First-principles data

Calculations on ZrAu$_2$Ga (space group Fm-3m) with DFT (PBEsol) yield an average band velocity magnitude at E$_F$ of 7.181 10⁵ m/s, a single-crystal elastic constant C11 of 142.5 GPa, a single-crystal elastic constant C12 of 146.1 GPa and a single-crystal elastic constant C44 of 31.65 GPa. Calculations on a neutral O vacancy in La4Sn2O (space group P21/m) (28-atom cell, from the pure elements) with DFT (r2SCAN) yield a formation enthalpy of 6.23 eV. With DFT (r2SCAN), we obtain for V$_{N}$ (q = 0) (site 4 of 5) in Hf$_8$CN$_7$ (space group P2/m) (32-atom supercell) a near-Fermi-level density of states (DOS, window half-width ≈ 0.4 eV) of 0.242 states/eV per atom. Calculations on a (110)-oriented surface of TiAu$_2$Cu (space group P4/mmm) (8.4 Å thick film) with PBEsol+DMFT yield a largest screened d-shell local moment in the paramagnetic phase of 0.784 Bohr magnetons, a max. instantaneous d moment of 1.777 Bohr magnetons and a mass enhancement m*/m of 1.633. Calculations on a (100)-oriented surface of Y$_3$GeTe$_2$ (space group Immm) (4.2 Å thick film) with hybrid DFT (HSE06) yield a workfunction of 3.15 eV. With WC, we obtain for the (11-20) surface of PtFeO2 (space group R-3m) (8.3 Å film) a near-Fermi-level density of states (DOS, window half-width ≈ 0.2 eV) of 1.015 states/eV per atom, a spin polarization near the Fermi level of -7.73 % and a maximum local spin moment of 3.463 Bohr magnetons. With DFT (r2SCAN), we obtain for V$_{As}$ (q = 0) (site 4 of 5) in B$_6$As$_5$Sb (space group Pm) (48-atom supercell) a M$_{tot}$ per cell of 1 Bohr magnetons and a maximum local spin moment of 0.254 Bohr magnetons. Calculations on Mn substituting for Ir (site 1 of 2) in TaIr (space group Pmma) (1 in 12) with r2SCAN+rVV10 yield a substitution energy E$_{sub}$ of 1.95 eV.